DFT results

## Ca3Ni7C2 (P6_3/mmc)
DFT-PBE results
maximum local spin moment: 0.000 Bohr magnetons

## Cr3BGe (I4/mcm)
DFT-PBE results
maximum local spin moment: 2.120 Bohr magnetons

## Sr3LaMn2O8 (Amm2)
PBE+U results
maximum local spin moment: 3.590 Bohr magnetons

## ScTiO3 (R-3c)
DFT-HSE06 results
maximum local spin moment: 0.642 Bohr magnetons

## CrFeBr6, free-standing 2D crystal
rSCAN results
remark: not the ground state
maximum local spin moment: 3.909 Bohr magnetons

## Ba2Mn3Pd7O14 (C2/m)
PBE+U results
maximum local spin moment: 4.520 Bohr magnetons

## HFeO2 (P-1), P = 6 GPa
DFT-PBEsol results
maximum local spin moment: 3.529 Bohr magnetons
lab value: HFeO2 (goethite, Pnma) at ambient pressure: ordered moment 3.8 μB (for Fe)

## CsNiP3O9 (R3)
revTPSS results
maximum local spin moment: 1.700 Bohr magnetons

## Pd2VO4 (P4_2/mbc)
PBE+U results
maximum local spin moment: 1.550 Bohr magnetons

## siderite (FeCO3), in the MnCO3 lattice
DFT-PBE results
maximum local spin moment: 3.595 Bohr magnetons
lab value: unstrained FeCO3 (calcite type, R-3c): ordered moment 5 μB (for Fe, neutron diffraction)

## MnZnTe2 (Cm), -0.75% isotropic strain within the (010) plane
rev-vdW-DF2+U results
maximum local spin moment: 4.520 Bohr magnetons

## VSnO4 (Cmmm)
revTPSS results
maximum local spin moment: 0.987 Bohr magnetons